Simulation summary

intermetallic CaNiGa2 [Cmcm, No. 63] by r2SCAN -> ρ × λ (worst axis) 18.7 ×10⁻¹⁶ Ω m²
Ba2FeO3F [P4/nmm, No. 129] by r²SCAN+U -> hole effective mass mh* in the (001) plane 0.86 m_e
lithium actinium uranium selenide LiAc2USe6 [R3, No. 146] by r²SCAN+rVV10 -> avg. Bader vol. (Li) 3.6 Å3, avg. Bader vol. (Ac) 27.2 Å3, avg. Bader vol. (U) 19.0 Å3, avg. Bader vol. (Se) 33.9 Å3
W2MoSe2S4 [P3m1] by r²SCAN+SOC -> valence-band spin-splitting energy 440 meV, spin splitting of the conduction band 3 meV
double perovskite Ba2GdRuO6, 99Ru Mössbauer spectrum by r2SCAN -> Ru IS vs. Ru metal 0.09 mm/s, Mössbauer quadrupole coupling of ruthenium 0.03 mm/s, electric field gradient Vzz at Ru 0.40 ×10²¹ V/m², Ru-site field-gradient asymmetry parameter 0.03
praseodymium nickel oxide Pr2NiO4 [Cmce, No. 64] by r²SCAN+U -> m*_DOS (electrons) 1.2 m_e, NC (300 K) 3.5e+19 cm⁻³, energy of the next same-spin conduction band above the lowest conduction band 0.35 eV, valence-band hole effective mass 1.1 m_e, valence-band density-of-states effective mass 2.5 m_e, hole effective density of states (Nv) at 300 K 9.8e+19 cm⁻³
intermetallic Gd4Co3Ga16 [P4/mmm, No. 123] by r2SCAN -> maximum local spin magnetic moment μ_spin within a sphere 7.09 μ_B, avg. spin splitting (VBM − 1 eV to VBM) 0.046 eV, mean spin splitting ⟨ΔEs⟩ of the empty bands (lowest 1 eV) 0.054 eV, largest transport spin polarization 9 %, energy of the lowest competing magnetic order relative to the lowest altermagnetic order 0.5 meV per magnetic atom
La4RhIrAu2 [P2/m] by r2SCAN -> number of 5d electrons per lanthanum atom in filled states 2.1, EF-referenced center of mass of the occupied La 5d partial DOS -2.42 eV, number of 4f electrons per lanthanum atom in filled states 0.2, EF-referenced center of mass of the occupied La 4f partial DOS -2.15 eV, number of 4d electrons per rhodium atom in filled states 8.4, EF-referenced center of mass of the occupied Rh 4d partial DOS -2.37 eV